compound & space group & theory & remark & energy of mixing ΔE$_{mix}$ (reference states: Sr$_2$Si$_3$ and Ba$_2$Si$_3$, both in space group Cmcm) [meV atom⁻¹] \\
\hline
BaSrSi3 & Amm2 & GAM & doubtful: it includes the strain energy of another functional's geometry & 14.47 \\